Calculated properties

At the r²SCAN+rVV10 level, RbTmSnBr6 (P312) shows a Rb 4p orbital occupancy per atom of 6.0, an occupied Rb 4p band center relative to the valence band maximum of -9.88 eV, a Tm 5d orbital occupancy per atom of 1.7, a Sn 5s orbital occupancy per atom of 2.0, an occupied Sn 5s band center relative to the valence band maximum of -4.65 eV and a Sn 5p orbital occupancy per atom of 1.4. According to r2SCAN meta-GGA, LaCu(SO4)2 (P-3m1) has a La 5d orbital occupancy per atom of 1.0, an occupied La 5d band center relative to the valence band maximum of -6.91 eV, a La 4f orbital occupancy per atom of 0.2, an occupied La 4f band center relative to the valence band maximum of -5.40 eV, a Cu 3d orbital occupancy per atom of 9.9 and an occupied Cu 3d band center relative to the valence band maximum of -0.37 eV. According to r²SCAN+rVV10, K2BaCeSe4 (#10) has a valence-band separation E_v1 − E_v2 of 0.12 eV. At the r2SCAN meta-GGA level, LiAgHgCl4 (#74) shows an E_hull of 28 meV atom⁻¹, a cohesive energy of 2.53 eV/atom, a mass per unit volume of 4.56 g/cm3 and a SOC-corrected formation energy of -1.085 eV/atom. At the r²SCAN+rVV10 level, C6H9Cl3O (P21/c) shows a V_zz(O) of -16.9 ×10²¹ V/m², an asymmetry parameter of the electric field gradient at O of 0.25, an O quadrupolar coupling magnitude of 10.5 MHz and a highest nuclear quadrupole resonance frequency of oxygen of 3.11 MHz. At the r2SCAN meta-GGA level, NbVAl (Pnma) shows a Nb-4d N(E_F) per eV per Nb atom of 0.85, a V-3d N(E_F) per eV per V atom of 1.22 and an Al-3p N(E_F) per eV per Al atom of 0.22. According to r²SCAN+rVV10, (C2H6OS)(CH2Cl2) (#2) has an elastic stiffness C11 of 17.2 GPa, an elastic stiffness C12 of 6.8 GPa, an elastic stiffness C13 of 7.6 GPa, an elastic stiffness C22 of 20.7 GPa, an elastic stiffness C23 of 3.7 GPa and an elastic stiffness C33 of 19.6 GPa. At the r2SCAN meta-GGA level, MnCo3P4 (#6) shows an enthalpy of formation of -0.53 eV/atom.